Mg6S2Se3Te (P3m1), Cl substituting for Se (site 1 of 3), 1 in 12 by WC (remark: doubtful: it includes the strain energy of another functional's geometry) => substitutional energy 1.03 eV
ordered Ge0.5Si2.5N4 (I-4, #82), neutral N-site vacancy (next to 3 Si), relative to the pure elements, supercell of 28 atoms by DFT (LDA) (remark: doubtful: it includes the strain energy of another functional's geometry) => formation energy E_f 5.63 eV
beta-trisilicon tetranitride(0001) slab, slab thickness = 5.8 Å by PET-OMat-S (machine-learned potential) => surface energy per unit area 2.61 J/m2 [experimental value: Si3N4 (phase not stated): mean surface energy 1.8 J/m² (powder, clean, not oxidised)]
Y2ZnSe4 (Fd-3m) by DFT-r2SCAN (remark: doubtful: it includes the strain energy of another functional's geometry) => E_f -1.77 eV per atom
MoTa2(001) slab (Fmmm, #69), slab thickness = 13.6 Å by DFT-PBEsol (remark: doubtful: it includes the strain energy of another functional's geometry) => surface energy per unit area 2.76 J/m2
α-MgH2 (P42/mnm) by PET-OMat-S (machine-learned potential) => bulk elastic modulus 50 GPa [experimental value: bulk modulus 45 GPa (TiO2 type)]
zinc-blende aluminum monophosphide(110) slab (F-43m, #216), slab thickness = 15.5 Å by revPBE+D3(BJ) => EA 4.48 eV
MoZrTeO8 (P3m1, #156), freestanding sheet, 1-layer-thick film by PBE+D3(BJ) (remark: doubtful) => ionization potential (IP) 9.03 eV
HfCaNP(11-20) slab (R3m, #160), slab thickness = 7.0 Å by rev-vdW-DF2 => calculated electronic band gap 0.89 eV
KBe2BO3F2 (R32), neutral K vacancy, 36-atom cell by DFT-r2SCAN => net spin magnetisation per cell 1 Bohr magnetons, maximum site-projected spin moment 0.101 Bohr magnetons
MgZnO2 (P4/mmm), (110) surface, 4.3 Å film by DFT-PBE => EA 3.44 eV
Hg2STe (R3m), (11-20) surface, 6.6 Å film by DFT-r2SCAN => ionization potential (IP) 5.42 eV
Al2In4P3As3 (Cm, #8) by PET-OMat-S+D3(BJ) (machine-learned potential) => bulk elastic modulus 64 GPa
B1 yttrium(III) nitride, neutral N-site vacancy, 32-atom host supercell, Y-rich regime by MACE-MPA-0 (machine-learned potential) => formation energy E_f -0.37 eV
KAgTe (P4/nmm), neutral Te-on-Ag antisite, 24-atom cell by DFT-r2SCAN => calculated widest DOS gap near the Fermi level EF 0.930 eV, calculated HOMO-LUMO energy gap ΔEHL 0.000 eV
CdH2O2 (P-3m1, #164), freestanding sheet, N = 2 layers by rev-vdW-DF2 (remark: doubtful) => hole eff. mass (directional harmonic avg.) 1.149 m_e
WTaS4 (P-6m2, #187), Nb atom occupying a W lattice site, site fraction 1/4 by rev-vdW-DF2 => substitutional energy -0.87 eV
zinc tin diarsenide(11-20) slab (P3m1, #156), slab thickness = 8.4 Å by DFT (LDA) => ionization potential (IP) 5.02 eV
nickel monoselenide (P4/nmm, #129), freestanding sheet, 1-layer-thick film by DFT (LDA) (remark: doubtful) => work function φ 4.85 eV
AgPAsI(110) slab (Pmm2, #25), slab thickness = 8.2 Å by DFT-r2SCAN (remark: doubtful: it includes the strain energy of another functional's geometry) => surface energy per unit area -0.13 J/m2
Si2CGe (Pmn21, #31), neutral Ge antisite on the C site, relative to the pure elements, supercell of 32 atoms by PET-MAD-S 1.6 (machine-learned potential) => formation energy E_f 0.46 eV
CdPbSeTe (R3m, #160) by DFT (LDA) => stiffness matrix element C44 29.61 GPa, Poisson's ratio νH in the Hill approximation 0.329, aggregate compressional wave velocity VP 3.366 km s⁻¹, transverse elastic wave velocity in the polycrystal 1.701 km s⁻¹, Debye temperature from elastic constants 189.6 K
2H-MoSe2 (P63/mmc), neutral Se-on-Mo antisite, 24-atom cell, Mo-rich by SevenNet-0+D3(BJ) (machine-learned potential) => formation energy E_f 4.82 eV
Ti2ZrHfSi8 (Cm, #8), Ta atom occupying a Ti lattice site, site fraction 1/4 by DFT-r2SCAN => substitutional energy 0.81 eV
Sn3TiS4Te2Se2 (Cm, #8) by DFT (LDA) => near-Fermi-level density of states (DOS, window half-width ≈ 0.4 eV) 0.311 states/eV per atom, energy of mixing ΔE_mix (reference states: TiSn3S4Te4 and TiSn3S4Se4, both in space group R3m) -8.218 meV atom⁻¹
TiO2 (Pnma), (001) surface, 13.5 Å film by DFT-PBEsol => EA 3.98 eV [experimental value: TiO2 (phase not stated): electron affinity 3.9 eV]
Hf3C2N (I4/mmm, #139), W atom occupying a Hf lattice site (next to 2 C and 4 N), site fraction 1/15 by DFT-PBEsol => unit-cell parameter a 3.226 angstrom, cell length c 13.65 angstrom, ⟨d⟩ from the doped site to its 6 NNs 2.268 angstrom, change in average atomic volume -1.107 %
W2Ta(001) slab (Fmmm, #69), slab thickness = 20.2 Å by DFT-PBEsol => near-Fermi-level density of states (DOS, window half-width ≈ 0.2 eV) 0.545 states/eV per atom
Al2Ru(100) slab (I4/mmm, #139), slab thickness = 9.4 Å by DFT-PBEsol => work function φ 4.36 eV
calcite-type magnesium carbonate by HSE06@PBE => calculated widest DOS gap near the Fermi level EF 7.247 eV, calculated HOMO-LUMO energy gap ΔEHL 7.247 eV
costibite (cobalt sulfoantimonide) by DFT-PBE => calculated electronic band gap 0.00 eV [experimental value: CoSbS (pararammelsbergite type, Pbca): band gap 0.5 eV (thermal gap, from data above 600 K, resistivity vs temperature)]
Al2Hf3Ca3C2 (P-4m2, #115), W atom occupying a Hf lattice site (12-fold site), x_W = 16.7% by DFT-PBE => unit-cell parameter a 4.611 angstrom, cell length c 9.395 angstrom, ⟨d⟩ from the doped site to its 2 NNs 2.182 angstrom, change in average atomic volume -2.762 %